free-standing Hf0.5Zr0.5O2 slab (parent phase: polar orthorhombic Pca21, orientation: (001), cation layers: 5), polar axis c, Hf and Zr in alternate planes, bare, faces named by its polarization as cut; HSE06 on r2SCAN+rVV10 geometries (remark: not checked against measurements); energy of the crystal that it was cut from relative to the bulk monoclinic (P21/c) phase 67.1 meV per cation
a free-standing (111) film of 5 cation layers cut from polar orthorhombic (Pca21) HfO2, polar axis c, with 4 HF taken up on each face per 45 Å² cell; PBEsol on r2SCAN+rVV10 geometries (remark: not checked against measurements); energy of the crystal that it was cut from relative to the bulk monoclinic (P21/c) phase 60.0 meV per cation
a free-standing (110) film of 4 cation layers cut from non-polar orthorhombic (Pbcn) ZrO2, indexed on a 5.0 × 5.6 × 5.2 Å cell, with 2 H2O taken up on each face per 39 Å² cell; r2SCAN+rVV10 (remark: not checked against measurements); energy of the crystal that it was cut from relative to the bulk monoclinic (P21/c) phase 142.5 meV per cation